With r2SCAN on HSE06 geometries, we obtain for a substitutional Au impurity at the Al site in aluminum nitride (charge +1, spin 3/2, about C3v symmetry, nucleus: Al with 4 N at 1.87 to 1.89 Å, 3.17 Å from the atom with the most spin, mean of 6 alike) (remark: the isotropic part lacks core polarization) an isotropic component of the aluminum-27 hyperfine interaction of -3.24 MHz and a b(²⁷Al) = (A∥ − A_iso)/2 of 0.46 MHz. With r2SCAN on HSE06 geometries, we obtain for vanadium (V, which isn't a vacancy) on Al's site in α-Al2O3 (R-3c) (charge 0, spin 1, about C3 symmetry, nucleus: Al with 6 O at 1.84 to 1.98 Å, 3.24 Å from the atom with the most spin, mean of 3 alike) (remark: the isotropic part lacks core polarization) an isotropic component of the aluminum-27 hyperfine interaction of 5.77 MHz and a b(²⁷Al) = (A∥ − A_iso)/2 of 0.75 MHz.